Calculated properties

Q: What does r2SCAN meta-GGA give for Fe3RhIr2 intermetallic (space group Cmmm, #65)?
A: The 3d-projected electron count per Fe site in the occupied bands is 6.4, the band center ε_3d − EF of occupied Fe states is -4.19 eV, the 4d-projected electron count per Rh site in the occupied bands is 8.4, the band center ε_4d − EF of occupied Rh states is -3.30 eV, the 5d-projected electron count per Ir site in the occupied bands is 8.1 and the band center ε_5d − EF of occupied Ir states is -3.74 eV.

Q: What does r²SCAN+rVV10 give for TlBaTaSe4 (space group P21/m)?
A: The 4p-projected electron count per Se site in the occupied bands is 4.7 and the normalized first moment of the occupied Se 4p projected density of states about the VBM is -1.63 eV.

Task: estimate the r²SCAN+rVV10 result for Tb6FeBi2 (space group P-62m).
Answer: 5d-projected electron count per Tb site in the occupied bands 2.2, band center ε_5d − EF of occupied Tb states -1.64 eV, 3d-projected electron count per Fe site in the occupied bands 6.6, band center ε_3d − EF of occupied Fe states -2.60 eV, 6s-projected electron count per Bi site in the occupied bands 1.6 and band center ε_6s − EF of occupied Bi states -11.35 eV

Q: What does r²SCAN+rVV10 give for C7H13NO2 (space group P-1, #2)?
A: The 2p-projected electron count per C site in the occupied bands is 2.8, the normalized first moment of the occupied C 2p projected density of states about the VBM is -4.41 eV, the 1s-projected electron count per H site in the occupied bands is 0.7, the normalized first moment of the occupied H 1s projected density of states about the VBM is -4.97 eV, the 2p-projected electron count per O site in the occupied bands is 4.7 and the normalized first moment of the occupied O 2p projected density of states about the VBM is -2.38 eV.

Q: What does r2SCAN meta-GGA give for Sr5Ag3 intermetallic (space group I4/mcm, #140)?
A: The 4d-projected electron count per Ag site in the occupied bands is 9.9 and the band center ε_4d − EF of occupied Ag states is -4.90 eV.

Task: estimate the r2SCAN meta-GGA result for VCr3 intermetallic (space group Cmcm, #63).
Answer: 3d-projected electron count per V site in the occupied bands 3.9, band center ε_3d − EF of occupied V states -1.45 eV, 3d-projected electron count per Cr site in the occupied bands 5.1 and band center ε_3d − EF of occupied Cr states -1.83 eV

Q: What does r2SCAN meta-GGA give for the potassium tungsten oxide K4WO5 (space group P-1, #2)?
A: The 3p-projected electron count per K site in the occupied bands is 5.9, the normalized first moment of the occupied K 3p projected density of states about the VBM is -12.31 eV, the 5d-projected electron count per W site in the occupied bands is 3.1, the normalized first moment of the occupied W 5d projected density of states about the VBM is -3.69 eV, the 2p-projected electron count per O site in the occupied bands is 5.0 and the normalized first moment of the occupied O 2p projected density of states about the VBM is -1.79 eV.

Task: estimate the r2SCAN meta-GGA result for the neptunium nickel germanide NpNi2Ge2 (space group I4/mmm, #139).
Answer: 6d-projected electron count per Np site in the occupied bands 2.6, band center ε_6d − EF of occupied Np states -3.14 eV, 5f-projected electron count per Np site in the occupied bands 4.1, band center ε_5f − EF of occupied Np states -0.85 eV, 3d-projected electron count per Ni site in the occupied bands 8.9 and band center ε_3d − EF of occupied Ni states -2.06 eV

Q: What does r2SCAN meta-GGA give for BiScO3 (space group Pnma)?
A: The 2p-projected electron count per O site in the occupied bands is 5.0 and the normalized first moment of the occupied O 2p projected density of states about the VBM is -2.08 eV.

Q: What does r2SCAN meta-GGA give for Sc2CoAuGa4 intermetallic (space group Amm2, #38)?
A: The 4s-projected electron count per Ga site in the occupied bands is 1.1, the band center ε_4s − EF of occupied Ga states is -6.85 eV, the 4p-projected electron count per Ga site in the occupied bands is 2.4 and the band center ε_4p − EF of occupied Ga states is -3.35 eV.

Task: estimate the r2SCAN meta-GGA result for PrRhC2 (space group Amm2).
Answer: 5d-projected electron count per Pr site in the occupied bands 1.9, band center ε_5d − EF of occupied Pr states -3.50 eV, 4d-projected electron count per Rh site in the occupied bands 8.1, band center ε_4d − EF of occupied Rh states -2.74 eV, 2p-projected electron count per C site in the occupied bands 3.2 and band center ε_2p − EF of occupied C states -5.08 eV

Q: What does r2SCAN meta-GGA give for the potassium scandium indium oxide K3ScIn2O6 (space group C2/m, #12)?
A: The 5p-projected electron count per In site in the occupied bands is 0.7, the normalized first moment of the occupied In 5p projected density of states about the VBM is -2.37 eV, the 2p-projected electron count per O site in the occupied bands is 5.1 and the normalized first moment of the occupied O 2p projected density of states about the VBM is -1.32 eV.

Q: What does r2SCAN meta-GGA give for the erbium cobalt silicide Er2CoSi2 (space group C2/m, #12)?
A: The 5d-projected electron count per Er site in the occupied bands is 2.2, the band center ε_5d − EF of occupied Er states is -2.46 eV, the 3d-projected electron count per Co site in the occupied bands is 7.9, the band center ε_3d − EF of occupied Co states is -1.93 eV, the 3p-projected electron count per Si site in the occupied bands is 3.0 and the band center ε_3p − EF of occupied Si states is -2.93 eV.

Q: What does r²SCAN+rVV10 give for C12H11CuIN3O (space group P-1, #2)?
A: The 2p-projected electron count per N site in the occupied bands is 3.1, the normalized first moment of the occupied N 2p projected density of states about the VBM is -5.91 eV, the 1s-projected electron count per H site in the occupied bands is 0.6, the normalized first moment of the occupied H 1s projected density of states about the VBM is -7.20 eV, the 5p-projected electron count per I site in the occupied bands is 5.6 and the normalized first moment of the occupied I 5p projected density of states about the VBM is -2.22 eV.

Task: estimate the r2SCAN meta-GGA result for BiSbO3 (space group C2/c, #15).
Answer: 6s-projected electron count per Bi site in the occupied bands 1.8, normalized first moment of the occupied Bi 6s projected density of states about the VBM -8.57 eV, 6p-projected electron count per Bi site in the occupied bands 1.3, normalized first moment of the occupied Bi 6p projected density of states about the VBM -4.02 eV, 5s-projected electron count per Sb site in the occupied bands 1.5 and normalized first moment of the occupied Sb 5s projected density of states about the VBM -6.31 eV

Q: What does r²SCAN+rVV10 give for Ba2MnGaSe5 (space group Cmc21)?
A: The 4p-projected electron count per Ga site in the occupied bands is 1.8, the 4p-projected electron count per Se site in the occupied bands is 4.9 and the band center ε_4p − EF of occupied Se states is -2.31 eV.

Task: estimate the r2SCAN meta-GGA result for LaRhGa4 intermetallic (space group Cmcm, #63).
Answer: 4s-projected electron count per Ga site in the occupied bands 1.1, band center ε_4s − EF of occupied Ga states -6.22 eV, 4p-projected electron count per Ga site in the occupied bands 1.9 and band center ε_4p − EF of occupied Ga states -3.17 eV

Task: estimate the r²SCAN+rVV10 result for the yttrium indium sulfide Y4InS2 (space group Cmcm, #63).
Answer: 3p-projected electron count per S site in the occupied bands 4.6 and band center ε_3p − EF of occupied S states -5.22 eV

Q: What does r2SCAN meta-GGA give for CrFe4Pd15 (space group P4/mmm)?
A: The 3d-projected electron count per Cr site in the occupied bands is 4.8, the band center ε_3d − EF of occupied Cr states is -1.68 eV, the 3d-projected electron count per Fe site in the occupied bands is 6.3, the band center ε_3d − EF of occupied Fe states is -4.07 eV, the 4d-projected electron count per Pd site in the occupied bands is 9.3 and the band center ε_4d − EF of occupied Pd states is -2.94 eV.

Q: What does r2SCAN meta-GGA give for MgPd4Sn2 intermetallic (space group R-3m, #166)?
A: The 4d-projected electron count per Pd site in the occupied bands is 9.4, the band center ε_4d − EF of occupied Pd states is -3.23 eV, the 5s-projected electron count per Sn site in the occupied bands is 1.4, the band center ε_5s − EF of occupied Sn states is -8.09 eV, the 5p-projected electron count per Sn site in the occupied bands is 2.8 and the band center ε_5p − EF of occupied Sn states is -3.57 eV.

Q: What does r2SCAN meta-GGA give for the bismuth scandium osmium oxide BiScOsO6 (space group P-31c, #163)?
A: The 6s-projected electron count per Bi site in the occupied bands is 1.8, the band center ε_6s − EF of occupied Bi states is -9.05 eV, the 6p-projected electron count per Bi site in the occupied bands is 1.2, the band center ε_6p − EF of occupied Bi states is -5.12 eV, the 3d-projected electron count per Sc site in the occupied bands is 1.2 and the band center ε_3d − EF of occupied Sc states is -4.18 eV.

Task: estimate the r2SCAN meta-GGA result for Ti2FeCoIr2In2 (space group P-4m2, #115).
Answer: 5d-projected electron count per Ir site in the occupied bands 8.1, band center ε_5d − EF of occupied Ir states -3.01 eV, 5s-projected electron count per In site in the occupied bands 1.2, band center ε_5s − EF of occupied In states -6.99 eV, 5p-projected electron count per In site in the occupied bands 2.6 and band center ε_5p − EF of occupied In states -3.59 eV

Task: estimate the r²SCAN+rVV10 result for the thallium lanthanum plutonium selenide Tl3LaPu2Se6 (space group C2/m, #12).
Answer: 6s-projected electron count per Tl site in the occupied bands 1.9, normalized first moment of the occupied Tl 6s projected density of states about the VBM -4.67 eV, 6p-projected electron count per Tl site in the occupied bands 0.9, 5d-projected electron count per La site in the occupied bands 1.7, 4f-projected electron count per La site in the occupied bands 0.2 and normalized first moment of the occupied La 4f projected density of states about the VBM -1.70 eV

Q: What does r2SCAN meta-GGA give for BiPdSnO6 (space group P-31c)?
A: The 6s-projected electron count per Bi site in the occupied bands is 1.5, the band center ε_6s − EF of occupied Bi states is -8.93 eV, the 6p-projected electron count per Bi site in the occupied bands is 1.2, the band center ε_6p − EF of occupied Bi states is -4.62 eV, the 4d-projected electron count per Pd site in the occupied bands is 7.8 and the band center ε_4d − EF of occupied Pd states is -4.23 eV.

Task: estimate the r2SCAN meta-GGA result for the scandium cobalt iridium boride ScCoIr2B2 (space group Cmmm, #65).
Answer: 3d-projected electron count per Sc site in the occupied bands 1.8, band center ε_3d − EF of occupied Sc states -2.67 eV, 3d-projected electron count per Co site in the occupied bands 7.9, band center ε_3d − EF of occupied Co states -2.09 eV, 5d-projected electron count per Ir site in the occupied bands 7.8 and band center ε_5d − EF of occupied Ir states -4.00 eV

Q: What does r²SCAN+rVV10 give for C8H7CuF3N4O4S (space group Cc, #9)?
A: The 2p-projected electron count per N site in the occupied bands is 3.3, the normalized first moment of the occupied N 2p projected density of states about the VBM is -5.29 eV, the 1s-projected electron count per H site in the occupied bands is 0.6, the normalized first moment of the occupied H 1s projected density of states about the VBM is -6.87 eV, the 3p-projected electron count per S site in the occupied bands is 1.4 and the normalized first moment of the occupied S 3p projected density of states about the VBM is -6.86 eV.

Task: estimate the r2SCAN meta-GGA result for LaMg2AuGa intermetallic (space group I4mm, #107).
Answer: 4s-projected electron count per Ga site in the occupied bands 1.4, band center ε_4s − EF of occupied Ga states -6.10 eV, 4p-projected electron count per Ga site in the occupied bands 3.1 and band center ε_4p − EF of occupied Ga states -1.63 eV

Q: What does r²SCAN+U give for the nickel tin fluoride NiSnF6 (space group R-3, #148)?
A: The 3d-projected electron count per Ni site in the occupied bands is 8.1, the normalized first moment of the occupied Ni 3d projected density of states about the VBM is -1.29 eV, the 5s-projected electron count per Sn site in the occupied bands is 0.5, the normalized first moment of the occupied Sn 5s projected density of states about the VBM is -6.80 eV, the 5p-projected electron count per Sn site in the occupied bands is 0.6 and the normalized first moment of the occupied Sn 5p projected density of states about the VBM is -4.25 eV.

Q: What does r²SCAN+rVV10 give for La8Ir3PTe4 (space group R-3m)?
A: The 3p-projected electron count per P site in the occupied bands is 3.8, the band center ε_3p − EF of occupied P states is -2.55 eV, the 5s-projected electron count per Te site in the occupied bands is 1.6, the band center ε_5s − EF of occupied Te states is -11.49 eV, the 5p-projected electron count per Te site in the occupied bands is 4.5 and the band center ε_5p − EF of occupied Te states is -3.15 eV.

Task: estimate the r²SCAN+rVV10 result for the potassium sodium barium iodide KNaBa2I6 (space group R3, #146).
Answer: 3p-projected electron count per K site in the occupied bands 6.0, normalized first moment of the occupied K 3p projected density of states about the VBM -12.28 eV, 5p-projected electron count per Ba site in the occupied bands 6.0, normalized first moment of the occupied Ba 5p projected density of states about the VBM -11.98 eV, 5p-projected electron count per I site in the occupied bands 5.8 and normalized first moment of the occupied I 5p projected density of states about the VBM -0.75 eV

Task: estimate the r2SCAN meta-GGA result for ZrMoSi (space group Pnma).
Answer: 4d-projected electron count per Zr site in the occupied bands 3.1, band center ε_4d − EF of occupied Zr states -2.40 eV, 4d-projected electron count per Mo site in the occupied bands 5.3, band center ε_4d − EF of occupied Mo states -2.62 eV, 3p-projected electron count per Si site in the occupied bands 2.9 and band center ε_3p − EF of occupied Si states -3.48 eV

Task: estimate the r2SCAN meta-GGA result for Mg2SbN (space group R-3m).
Answer: 5s-projected electron count per Sb site in the occupied bands 1.9, band center ε_5s − EF of occupied Sb states -8.99 eV, 5p-projected electron count per Sb site in the occupied bands 3.7, band center ε_5p − EF of occupied Sb states -2.77 eV, 2p-projected electron count per N site in the occupied bands 5.1 and band center ε_2p − EF of occupied N states -2.29 eV